Calculated properties

We ran r²SCAN+rVV10 on a CuInP2S6-type monolayer of CuInP2Se6 (uniform polarization reversal at fixed lattice, starting with the dipole pointing up, s is the path length over all atoms) (remark: not checked against measurements) and found that its electrostatic potential step ΔV at path length s = 0.28 Å (upper minus lower vacuum) is 0.34 V, its electrostatic potential step ΔV at path length s = 0.55 Å (upper minus lower vacuum) is 0.28 V, its electrostatic potential step ΔV at path length s = 0.83 Å (upper minus lower vacuum) is 0.20 V, its electrostatic potential step ΔV at path length s = 1.09 Å (upper minus lower vacuum) is 0.10 V and its electrostatic potential step ΔV at path length s = 1.38 Å (upper minus lower vacuum) is 0.00 V.

When a Ga atom (neighbours O at 1.80, 1.83, 1.83 and 1.89 Å; nearest metal Zn at 2.90 Å; 4.4 Å from the defect) at an O vacancy holding two H (charge +1; as H2; the missing O was bonded to 1 In, 1 Ga and 1 Zn; nearest metals In at 2.1 Å, Zn at 2.4 Å, Zn at 2.9 Å, Ga at 3.0 Å and Ga at 3.2 Å) in melt-quenched amorphous InGaZnO4 (quench rate 3 K/ps) is calculated with LAK on r²SCAN geometries (remark: not checked against measurements; a learned potential made the glass; it may ionize in a larger cell; the isotropic part lacks core polarization; this form is never the stable one in HSE06), the isotropic ⁶⁹Ga hyperfine interaction A_iso is 114 MHz, the ⁶⁹Ga principal hyperfine coupling (smallest in magnitude) is 109 MHz, the principal value of A(⁶⁹Ga) with the second-largest magnitude is 109 MHz and the ⁶⁹Ga hyperfine tensor eigenvalue of greatest magnitude is 123 MHz.

When a Si atom (bonded to 4 Si) of gaseous neopentasilane (Si5H12) (isolated molecule) is calculated with RPBE ΔSCF on r²SCAN+rVV10 geometries, the Si 2p3/2 core-electron binding energy (CEBE) relative to vacuum after calibration to a single measured line is 105.55 eV and the ΔBE(Si 2p3/2) vs. gas-phase SiH4 (reference Si bonded to 4 H) is -1.55 eV.

When a free-standing (111) slab of polar orthorhombic (Pca21) HfO2 with 5 cation layers (polar axis c, with 1 HCl taken up on each face per 45 Å² cell) is calculated with r²SCAN on r²SCAN+rVV10 geometries (remark: not checked against measurements; sensitive to the arrangement of H), the vacuum level difference between the polar faces (positive minus negative) is -2.36 eV.

We ran r²SCAN + Landauer transport on Sc solutes at the symmetric Σ11 (113)[1-10] tilt boundary in fcc Ir (substituting for Ir, 2.72 solute atoms per nm²) (remark: this method missed its lab check on pure metals' clean boundaries; may not be converged) and found that its solute-induced increase in specific grain boundary resistance is 0.256 fΩ m², its resistance–area product (RA) is 0.541 fΩ m², its mean electron reflectivity is 52.4 % and its Landauer G/A is 0.9695 ×10¹⁵ S/m².

We ran transition-state theory on r²SCAN+rVV10 on the reaction HfCp(NMe2)3 → Hf(C5H5)(NMe2)2* + NMe2* (HfCp(NMe2)3 = (cyclopentadienyl)tris(dimethylamido)hafnium) at a full inhibitor layer of hexanethiol (bound by HexSH → C6H13S* + ½ H2; 6.1 per nm²) on bare W(110) (1.48 nm² cell, gas at 10 Pa) (remark: not checked against measurements; a structure isn't fully relaxed; a surface atom is drawn up, over an unknown barrier; from a constrained structure, not a true saddle; the final products' energy is unknown; with estimated vibrations) and found that its log10 of the net rate per site in s⁻¹ at 150 °C, for this reaction in the absence of competing ones is -132.1, its log10 of the net rate per site in s⁻¹ at 250 °C, for this reaction in the absence of competing ones is -108.2 and its log10 of the net rate per site in s⁻¹ at 350 °C, for this reaction in the absence of competing ones is -92.0.

When O at the As position (OAs) in zinc-blende GaAs (charge +1, no free-carrier scattering, 1e20 defects/cm³) is calculated with r²SCAN + T-matrix and Boltzmann transport (remark: this method missed its lab check on dopants that give free carriers; the defect's scattering is probably a little low), the average rate of phonon scattering by defects at 0.5 THz from bond-stiffness changes alone is 0.085 ns⁻¹, the average rate of phonon scattering by defects at 1 THz from bond-stiffness changes alone is 2.1 ns⁻¹, the average rate of phonon scattering by defects at 1.5 THz from bond-stiffness changes alone is 33 ns⁻¹, the average rate of phonon scattering by defects at 2 THz from bond-stiffness changes alone is 48 ns⁻¹, the average rate of phonon scattering by defects at 3 THz from bond-stiffness changes alone is 71 ns⁻¹ and the average rate of phonon scattering by defects at 4 THz from bond-stiffness changes alone is 37 ns⁻¹.

We ran PBEsol ΔSCF on r²SCAN+rVV10 geometries on a C atom (in C4H8O; bonded to 2 H and 2 C; one of 2 alike) of reacted butanal (turned into C4H9O2 (with OH from the slab, on Si)) on OH-terminated α-cristobalite SiO2(101) bearing 4.9 single Si–OH groups per square nanometer (coverage 0.61 per nm²) (remark: its lab check passed, but had no case like this; other products may be lower) and found that its binding energy Eb of the carbon 1s level with respect to the vacuum level of the surface without adsorbates (calibrated to one measured line) is 290.15 eV.

We ran ωB97M-V//ωB97X-D3(BJ) on the gas-phase dissociation InMe(OAc)⁺ → In(OAc) + CH3⁺ (remark: not checked against measurements) and found that its dissociation energy at 0 K is 4.03 eV.

We ran CCSD(T)//PBE0-D3(BJ) on the gas-phase reaction InCl2(NEt2) → InCl(NEt2) + Cl (remark: not checked against measurements) and found that its BDE at 298 K is 355.3 kJ/mol.

When an F atom (bonded to Si of the surface; one of 2 alike) of reacted F2 (split into 2 × F (on Si)) on dimerized (100) surface of Si0.5Ge0.5 with (2×1) periodicity and one hydrogen atom adsorbed on each dimer atom (coverage 0.82 per nm²) is calculated with PBEsol ΔSCF on r²SCAN+rVV10 geometries (remark: one random arrangement of the alloy; other products may be lower), the binding energy Eb of the fluorine 1s level with respect to the vacuum level of the surface without adsorbates (calibrated to one measured line) is 690.63 eV.

When dissociation of adsorbed SiHBr3 into SiHBr2* and Br* on Si-terminated Mo3Si(110) is calculated with RPBE//rev-vdW-DF2 (remark: it probably has a faster way to split; DFT didn't follow the whole path; the reactant is unbound in this method, so this means little; the top lies below the separated reactants or products), the activation energy from the adsorbed reactant is -0.07 eV.

We ran HSE06 (partly with r²SCAN force constants) + T-matrix and Boltzmann transport on a F interstitial defect (F_i) in diamond (C) (charge +1, no free-carrier scattering, 1e20 defects/cm³) (remark: the same calculation in r2SCAN missed its lab check on dopants that give free carriers; from a small supercell, whose images affect the defect strongly; rough, as an atom is too loosely held to be harmonic) and found that its mean defect scattering rate of 4 THz phonons is 0.20 ns⁻¹, its mean defect scattering rate of 6 THz phonons is 0.91 ns⁻¹, its mean defect scattering rate of 8 THz phonons is 4.8 ns⁻¹, its mean defect scattering rate of 12 THz phonons is 110 ns⁻¹, its mean defect scattering rate of 16 THz phonons is 61 ns⁻¹ and its mean defect scattering rate of 24 THz phonons is 81 ns⁻¹.

When the gas-phase dissociation SeMeCl → SeCl + CH3 is calculated with PBE0-D3(BJ)//ωB97X-D3(BJ) (remark: not checked against measurements), the bond cleavage energy at 0 K is 2.58 eV.

We ran transition-state theory on rev-vdW-DF2//r²SCAN+rVV10 on the reaction HfCl4 → HfCl3* + Cl* at a full inhibitor layer of CF3COOH (bound by CF3COOH → C2O2F3* + ½ H2; 6.1 per nm²) on bare Cu(111) (1.48 nm² cell, gas at 10 Pa) (remark: not checked against measurements; the inhibitors move aside, over an unknown barrier; the top may be a constrained point on the way into the layer; with estimated vibrations) and found that its log10 of the net rate per site in s⁻¹ at 150 °C, for this reaction in the absence of competing ones is -23.2, its log10 of the net rate per site in s⁻¹ at 250 °C, for this reaction in the absence of competing ones is -18.8 and its log10 of the net rate per site in s⁻¹ at 350 °C, for this reaction in the absence of competing ones is -15.7.

When the reaction O-[C4H12NSi]* + HfCl4 → O-HfCl3* + [C4H12NSi]Cl at a full inhibitor layer of bis(dimethylamino)dimethylsilane (bound by SiMe2(NMe2)2 + H* → SiC4H12N* + C2H7N; 1.8 per nm²), less one molecule per cell, on amorphous Al2O3 with 7.2 OH per nm² (1.11 nm² cell) is calculated with r²SCAN+rVV10 (remark: an unconfirmed saddle; one patch of a glass that a learned potential made; the slab has a lower form), the reacting Si–Cl bond distance at the saddle point is 2.30 Å, the reacting Hf–O bond distance at the saddle point is 1.94 Å, the reacting Si–O bond distance at the saddle point is 2.22 Å and the reacting Hf–Cl bond distance at the saddle point is 2.69 Å.

We ran B2GP-PLYP-D3(BJ)//ωB97X-D3(BJ) on the gas-phase dissociative ionization e⁻ + CFBr → CBr⁺ + F + 2 e⁻ (remark: this method's mean absolute error is over its lab check's limit) and found that its thermochemical threshold Eth(0 K) is 13.60 eV.

When the etch step (*Si)SiH2F + HF(g) → *SiH + SiH2F2(g) (HF breaking the last Si-Si back bond) on Si(111) with one H bonded to every outermost Si atom (1.15 nm² cell) is calculated with r²SCAN+rVV10 (remark: not checked against measurements), the adsorption energy before reaction (negative if bound) is -0.31 eV, the E_rxn, isolated reactants to isolated products is -1.32 eV, the ΔE_rxn (separated reactants → adsorbed products, before desorption) is -1.42 eV and the reaction energy of the product desorption step is 0.10 eV.

When Na at the Hf position (NaHf) in HfZrO4 (space group Cmmm, orthorhombic) is calculated with HSE (remark: the host's gap may be too narrow), the donor level (1+/0) above Ev is 0.56 eV, the donor level (1+/0) below Ec is 4.76 eV, the transition level (0/3-) above Ev is 1.05 eV and the transition level (0/3-) below Ec is 4.27 eV.

We ran PBE0-D3(BJ)//ωB97X-D3(BJ) on the gas-phase dissociation MnMe(CO) → MnMe + CO (remark: not checked against measurements; a structure keeps a stray imaginary mode; a ground state's spin is unsure) and found that its bond cleavage energy at 0 K is 0.92 eV.

When AsClBr → AsCl + Br (gas phase) is calculated with PBE0-D3(BJ)//ωB97X-D3(BJ) (remark: not checked against measurements), the bond cleavage energy at 0 K is 2.69 eV.

When the gas-phase dissociative ionization e⁻ + PH2(OMe) → PH2 + OCH3⁺ (rearranged) + 2 e⁻ is calculated with ωB97M-V//ωB97X-D3(BJ) (remark: not checked against measurements), the thermochemical threshold Eth(0 K) is 10.55 eV.

When a free-standing 2.96 nm thick (100) film of TiN (space group Fm-3m) (14 atomic layers, 300 K, current along [011]) is calculated with RPBE on rescaled r²SCAN geometries (remark: not checked against measurements), the G_ball/W (ΔEF = -0.2 eV) is 42.4 G₀/nm, the G_ball/W (ΔEF = -0.1 eV) is 43.4 G₀/nm, the G_ball/W (ΔEF = +0.1 eV) is 47.1 G₀/nm and the G_ball/W (ΔEF = +0.2 eV) is 49.1 G₀/nm.

We ran CCSD(T)//ωB97X-D3(BJ) on gaseous PH(NH2) (name: amidohydridophosphorus) (remark: not checked against measurements) and found that its vertical detachment energy of the anion is 0.99 eV.